C on Si's site near the interface of nitrided SiO2 on the polar faces of 4H-SiC, 3.9 Å into the 4H-SiC from interface 2, the C face, (000-1), of 4H-SiC against nitrided SiO2, at a site bonded to 4 C by HISS (remark: one site in one model; one charge is only metastable; the same calculation in HSE06 missed its lab check) => thermodynamic charge-state transition energy (0/-1) measured from the valence band top of 4H-SiC 4.12 eV, thermodynamic charge-state transition energy (0/-2) measured from the valence band top of 4H-SiC 3.79 eV